DFT results

Task: estimate the SCAN result for tetragonal K3BaSe2Br in P4/mmm, no. 123 (remark: doubtful: it includes the strain energy of another functional's geometry).
Answer: formation energy -1.68 eV per atom

Task: estimate the PBEsol result for InGaN2 in P4/mmm.
Answer: density 7.897 g/cm³, mean distance to the nearest neighbour 2.233 Å, lattice constant a 3.163 Å, lattice constant c 4.466 Å and mean distance from the In site to its 6 nearest neighbours 2.236 Å

Task: estimate the r²SCAN+rVV10 result for PtPd3GeSi3 in Pm.
Answer: density of states within about 0.2 eV of the Fermi level 0.264 states/eV per atom

Task: estimate the SCAN result for orthorhombic PbSnAsF in Amm2, no. 38 (remark: doubtful: it includes the strain energy of another functional's geometry).
Answer: formation energy -0.64 eV per atom

Q: What does PBEsol give for cubic Mo6PtAl in Pm-3, no. 200 ([111] axis strained uniaxially by +1.5%)?
A: The lattice constant a is 4.949 Å, the density is 10.93 g/cm³, the mean distance to the nearest neighbour is 2.512 Å, the shortest distance from Al to its first shell of neighbours is 2.745 Å, the longest distance from Al to its first shell of neighbours is 2.768 Å and the mean transverse strain is -0.485 %.

Task: estimate the PBEsol result for monoclinic AuCu3Sn4 in C2/m, no. 12 (-2.25% (001) biaxial strain).
Answer: longest distance from Sn to its first shell of neighbours 2.815 Å

Task: estimate the PBEsol result for hexagonal WMoN2 in P-6m2, no. 187 (+2.4% (0001) biaxial strain, out-of-plane dimension fixed).
Answer: mean distance to the nearest neighbour 2.185 Å, shortest distance from N to its first shell of neighbours 2.175 Å and longest distance from N to its first shell of neighbours 2.218 Å

Q: What does PBE give for trigonal MgHg2SeTe2 in P3m1, no. 156 (same cell size and shape as MgCd2SeTe2)?
A: The bulk modulus is 39 GPa.

Task: estimate the PBEsol result for orthorhombic CoNi2Si6 in Immm, no. 71 ([100] axis strained uniaxially by +2%).
Answer: density of states within about 0.2 eV of the Fermi level 0.160 states/eV per atom

Q: What does TPSS give for tetragonal zirconium trialuminide (+4.5% (001) biaxial strain, out-of-plane dimension fixed)?
A: The calculated band gap is 0.00 eV.
In the lab, unstrained ZrAl3 (tetragonal, I4/mmm) shows a band gap of 0 eV (a metal, no gap).

Task: estimate the PBE+SOC result for trigonal silver subfluoride in P-3m1, no. 164.
Answer: density of states within about 0.2 eV of the Fermi level 0.117 states/eV per atom

Q: What does PBE give for LaYAl2O6 in R32 (-1% biaxial strain in the (0001) plane)?
A: The hole mass (harmonic mean over directions) is 1.661 m_e, the energy relative to the unstrained cell is 3.251 meV/atom and the mean in-plane stress, positive in tension is -4.583 GPa.

Q: What does MACE-MPA-0 (machine-learned potential) give for hexagonal Mg2CeCu9 in P63/mmc, no. 194?
A: The volume is 15.0 Å³ per atom.

Q: What does rev-vdW-DF2 give for Si3Ge7 in R3m?
A: The hole mass (harmonic mean over directions) is 0.055 m_e.

Task: estimate the PW91 result for tetragonal PbTiO2S in P4mm, no. 99.
Answer: hole mass (harmonic mean over directions) 0.508 m_e

Q: What does LDA give for trigonal WTiN2 in P3m1, no. 156 (remark: doubtful: it includes the strain energy of another functional's geometry)?
A: The formation energy is -1.29 eV per atom.

Q: What does WC give for rhombohedral TaNbSi2 in R-3m, no. 166?
A: The density of states within about 0.2 eV of the Fermi level is 0.646 states/eV per atom and the mean Fermi velocity is 4.892 10⁵ m/s.

Q: What does rev-vdW-DF2 give for trigonal ReTiS2Se2 in P3m1, no. 156?
A: The net magnetic moment is 0.14 μB per atom.

Task: estimate the GW (G0W0@PBE) result for B3 aluminum antimonide.
Answer: calculated smallest direct gap 2.338 eV
In experiments on it, the smallest direct gap is 2.3 eV (zincblende, 0 K, at zone centre).

Q: What does B3LYP give for trigonal CdMgSSe in P3m1, no. 156 (+0.5% (11-20) biaxial strain)?
A: The calculated smallest direct gap is 2.553 eV.

Q: What does PBEsol give for trigonal InGaP2 in P3m1, no. 156 (-0.75% (10-10) biaxial strain)?
A: The calculated band gap is 0.56 eV.
In the lab, unstrained Ga0.5In0.5P (alloy, F-43m) shows a band gap of 1.92 eV (298 K, totally disordered alloy, near 1:1 Ga:In).

Task: estimate the AM05 result for orthorhombic Hf3ZrSe8 in Amm2, no. 38 (-0.5% (001) biaxial strain) (remark: doubtful: the gap is so narrow that the bands may be crossed or inverted).
Answer: calculated band gap 0.14 eV

Task: estimate the PBEsol result for tetragonal SRO in I4/mcm, no. 140 (-1% (001) biaxial strain).
Answer: lattice constant a 5.427 Å, lattice constant c 7.972 Å, density 6.696 g/cm³, mean distance to the nearest neighbour 2.076 Å, shortest distance from O to its first shell of neighbours 1.957 Å and longest distance from O to its first shell of neighbours 1.993 Å
In the lab, unstrained SrRuO3 (orthorhombic, Pnma) shows a density of 6.484 g/cm³.

Q: What does PBEsol give for tetragonal GaAl2Sb3 in I-4m2, no. 119 ([001] axis strained uniaxially by -1%)?
A: The hole mass (harmonic mean over directions) is 0.118 m_e, the energy relative to the unstrained cell is 0.504 meV/atom and the uniaxial stress, positive in tension is -0.535 GPa.

Q: What does HSE06@PBE give for alpha-PbO2-type germania?
A: The calculated smallest direct gap is 3.105 eV.
In the lab, GeO2 (rutile, P42/mnm) shows a band gap of 4.68 eV.

Q: What does PBE give for hexagonal Zr2CrN3 in P-6m2, no. 187 (at 4 GPa)?
A: The density of states within about 0.2 eV of the Fermi level is 0.451 states/eV per atom.

Q: What does GFN1-xTB (tight binding) give for CuPt-ordered GaAlAs2 ([1-100] axis strained uniaxially by +1.5%)?
A: The lowest optical phonon at the zone centre (negative if imaginary) is 43.00 cm⁻¹.

Q: What does LDA give for trigonal Ga2SeS in P-3m1, no. 164?
A: The shear modulus (Hill average) is 20.91 GPa, the Young's modulus (Hill average) is 52.39 GPa, the elastic constant C11 is 112.7 GPa, the elastic constant C12 is 29.69 GPa and the elastic constant C13 is 11.26 GPa.

Q: What does PBEsol give for Rb2InGaSe4 in I-42m (remark: without LO-TO splitting)?
A: The highest zone-center phonon frequency is 253 cm⁻¹.

Q: What does r²SCAN give for wurtzite boron phosphide?
A: The hole mass (harmonic mean over directions) is 0.343 m_e.

Task: estimate the r²SCAN result for cubic BaSrZr2O6 in Fm-3m, no. 225 (same cell size and shape as BaSrTi2O6).
Answer: mean electron effective mass 0.45 electron masses

Task: estimate the r²SCAN result for monoclinic ScAl3N4 in Cm, no. 8 (remark: doubtful).
Answer: mean electron effective mass 0.33 electron masses